DFT results

Formula; Symmetry; Case; Method; Remark; Substitution energy [eV]
Mg2ScSn; P4/mmm; In substituting for Sn, 1 in 8; SOGGA; doubtful: it includes the strain energy of another functional's geometry; 0.50
Ge7S2Te5; Cm; Bi on the Te site (BiTe) (site 3 of 5), 1 out of 15; r2SCAN+rVV10; -; 1.09